Simulation summary

β-Si3N4(0001) with 6.0 Si-H and 6.0 NH per nm², etch step (*N)2(*NH)SiH + HF(g) + H2O(g) → (*N)2SiHF···*NH2 + H2O(g) (HF adding across the Si-N back bond (to *NH), with H2O as the proton's relay), 1.50 nm² cell by HSE06-D3(BJ)//r²SCAN+rVV10 with a ωB97M-V cluster correction (remark: not checked against measurements) → co-adsorption energy of the two reactant molecules (negative if bound) -0.92 eV, ΔE (separated reactants → separated products) 0.05 eV, energy of the adsorbed products relative to the separated reactants -0.30 eV, E_des of the gaseous product 0.35 eV